Formula; Symmetry; System; Method; Result
YbRhIn₄; Pmma; -; r2SCAN; "color coordinate L* 83; CIELAB a* -1; CIE b* 2; CIELAB chroma C* 2"
LuAgSn; P-62m; -; r2SCAN; compression modulus 84 GPa
GeSbP; Pm; -; r2SCAN+rVV10; "effective electron mass in the b direction 0.22 m0; electron effective mass along a direction 3° from [001] 0.28 m0; effective electron mass at 3° to the a* axis 2.6 m0"
Zr₂FeZn₃; R-3m; -; r2SCAN; "magnetic polarization J 0.065 T; degree of spin polarisation at the Fermi energy -27 %"
YAgP₂S₆; P-31c; -; r2SCAN+rVV10; "distance to the convex hull 3 meV atom⁻¹; atomization energy per atom 4.14 eV/atom; ρ_calc 3.34 g/cc"
LaNi₂PtB; Imma; -; r2SCAN; "total DOS at the Fermi energy calculated with SOC 0.50 per eV per atom; spin-orbit-corrected cohesive energy E_coh 5.53 eV/atom"
Ir₂Cd₃H₁₂; P1; Ir-193 Mossbauer data; r2SCAN; site-averaged isomer shift δIS (rel. to Ir metal) 0.32 mm/s
PrZr2F11; Ibam; -; r2SCAN; "B/G 1.86; longitudinal wave speed cL 6.10 km/s; shear-wave speed cs 3.41 km/s; average speed of sound 3.80 km/s; Debye temperature θD 453 K; minimum phonon thermal conductivity 1.2 W m⁻¹ K⁻¹"
MnCu2Zn6; C2/m; -; r2SCAN; ΔEf -0.05 eV/atom
Y₂Pt₄Al₃Si; P-4m2; -; r2SCAN; "⟨q_Bader⟩(Y) 1.81 e; ⟨q_Bader⟩(Pt) -2.49 e; ⟨q_Bader⟩(Al) 1.92 e; ⟨q_Bader⟩(Si) 0.58 e"
La₃Re₂O₉; P-1; -; r2SCAN; "hole effective mass mh* at 10° from [010] 4.9 m0; hole effective mass at 12° from the a axis 16 m0"
KLi₃Fe(C₂O₄)₃; C2/c; -; r2SCAN+U; effective mass of electrons 9.00 m0
Y₃NiIn₅; P-62m; -; r2SCAN; "real part of the dielectric constant at a wavelength of 633 nm 1.5; ε″(633 nm) 18"
Cu₂O(SeO₃)₂; Pba2; -; r2SCAN+rVV10; "hole mass along the b-axis 5.9 m0; hole effective mass along c 13 m0; a-axis hole mass mh,a 16 m0"
CsCu₂Se₂; I4/mmm; -; r2SCAN; "reflectivity for light of wavelength 450 nm 14 %; reflectivity for light of wavelength 550 nm 24 %; reflectivity for light of wavelength 633 nm 18 %; reflectivity for light of wavelength 650 nm 17 %"
PtAu₁₄Sn; Amm2; -; r2SCAN; volume per atom 17.6 Å³ per atom